{"formula": "CH3C(CH2)C(C)CH2* + O* → CH2C(C)C(CH2)CH2* + OH* on Ru(10-15)", "xc": "r2SCAN+rVV10//rev-vdW-DF2", "remark": "the same calculation in rev-vdW-DF2 missed its lab check; the barrier may be too low, as DFT didn't follow the whole path", "E_a relative to separately adsorbed reactants [eV]": 1.76}
{"formula": "MoCl4* + Al* → MoCl3* + AlCl* on Mo(111)", "xc": "rev-vdW-DF2", "remark": "this method missed its lab check; only an estimate, as no saddle converged", "E_a relative to separately adsorbed reactants [eV]": 0.66}